{"formula": "PF₃·2HF", "sg": "No. 1", "xc": "r2SCAN+rVV10", "bulk modulus [GPa]": 11}
{"formula": "NiRbO₂", "sg": "No. 63", "xc": "DFT (PBEsol)", "largest atomic moment [μB]": 0.48, "magnetisation [T]": 0.00, "lead of parallel spins over the best other order [meV per magnetic atom]": -1}
{"formula": "Ga₂TlRbTe₃(110) surface", "sg": "No. 10", "xc": "r2SCAN+rVV10", "surface energy [J/m2]": 0.34}
{"formula": "NaGaSb4", "sg": "Pnma", "xc": "r2SCAN+rVV10", "volume [Å³/atom]": 30.1}
{"formula": "ordered K₀.₅Na₀.₅FePO₄", "sg": "No. 11", "xc": "a learned potential, harmonic, on a structure that the potential relaxed and DFT didn't", "lowest optical phonon at Γ (negative if imaginary) by a learned potential [cm⁻¹]": -51, "highest phonon at Γ without the LO shift by a learned potential [cm⁻¹]": 1119, "lowest phonon among the waves that double the cell (negative if imaginary) by a learned potential [cm⁻¹]": -72, "most imaginary phonon (negative, or 0 if there is none) by a learned potential [cm⁻¹]": -72, "top of the phonon spectrum by a learned potential [cm⁻¹]": 1154}
{"formula": "GaCo₂La", "sg": "No. 51", "xc": "r2SCAN meta-GGA", "remark": "the magnetic order is undecided", "net magnetic moment [μB/atom]": 0.00}
{"formula": "Ga₂Ba₆N₆HF", "sg": "No. 1", "xc": "a learned potential, on a structure that the potential relaxed and DFT didn't", "volume by a learned potential, on a structure that it relaxed and DFT didn't [Å³ per atom]": 19.69, "formation energy by a learned potential, on a structure that it relaxed and DFT didn't [eV per atom]": -0.973, "energy above rivals by a learned potential, on a structure that it relaxed and DFT didn't [meV per atom]": 30}
{"formula": "YBi6Sb4As3", "sg": "R3", "xc": "r2SCAN+rVV10", "formation energy [eV/atom]": -0.17}
{"formula": "ordered GeSe₀.₅S₀.₅(101̄4) surface", "sg": "No. 160", "xc": "r2SCAN meta-GGA", "surface energy [J/m2]": 0.22}
{"formula": "Ge₉O₃N₁₀", "sg": "No. 176", "xc": "r2SCAN meta-GGA", "shear modulus [GPa]": 53, "Young's modulus [GPa]": 138}
{"formula": "SnGa₄Sb₂Se", "sg": "No. 121", "xc": "G0W0 with spin-orbit coupling", "calculated band gap [eV]": 0.49}
{"formula": "Y₉Ba₂P₈", "sg": "No. 166", "xc": "r2SCAN+rVV10", "formation energy [eV/atom]": -1.56}
{"formula": "SiTe", "sg": "No. 62", "xc": "HSE06+D3", "calculated least direct gap [eV]": 0.36, "density [g/cm³]": 5.15, "energy above competing phases [meV/atom]": 225}
{"formula": "Be₄Cu₃Ni", "sg": "No. 229", "case": "spin-orbit: if heavy", "xc": "r2SCAN meta-GGA", "logarithmic mean energy of the phonons that couple [meV]": 26.5, "London penetration depth without defects in r2SCAN, with any correction for spin-orbit coupling [nm]": 27, "coherence length without defects in r2SCAN, with any correction for spin-orbit coupling [nm]": 7096, "product of λ and the phonons' mean square energy in r2SCAN, with any correction for spin-orbit coupling [meV²]": 459}
{"formula": "Cu₂Na", "sg": "No. 227", "xc": "r2SCAN meta-GGA", "density [g/cm³]": 5.47, "energy above competing phases [meV/atom]": 126, "cohesive energy [eV/atom]": 2.83, "states at Fermi level [per eV per atom]": 0.27}
{"formula": "Na₆Fe₃P₄O₁₆", "sg": "No. 220", "xc": "r2SCAN+U", "formation energy [eV/atom]": -2.32}
{"formula": "Be₂CuBSe₄", "sg": "No. 121", "xc": "r2SCAN meta-GGA", "volume [Å³/atom]": 17.0}
{"formula": "Ag3AsO4", "sg": "P-43n", "xc": "self-consistent phonons (a learned potential corrected by r2SCAN, on DFT's structure as the potential relaxed it when warm)", "anharmonicity σ at 600 K by SCPH in a potential corrected to r2SCAN": 0.39}
{"formula": "Cu₂BaSiTe₄", "sg": "No. 9", "xc": "r2SCAN+rVV10", "volume [Å³/atom]": 29.7}
{"formula": "SnAs", "sg": "R-3m", "xc": "HSE06 hybrid DFT", "volume [Å³/atom]": 30.4}
{"formula": "NbHfONS₂", "sg": "No. 4", "xc": "G0W0 with spin-orbit coupling", "calculated band gap [eV]": 2.40}
{"formula": "Tc₄VTi(103) surface", "sg": "No. 123", "xc": "DFT (PBEsol)", "work function [eV]": 4.73}
{"formula": "RhAlSr₂O₆", "sg": "No. 186", "xc": "r2SCAN meta-GGA", "net magnetic moment [μB/atom]": 0.20}
{"formula": "CuSF", "sg": "P-1", "xc": "r2SCAN, from the optical spectrum", "plasma energy of the free electrons [eV]": 1.88}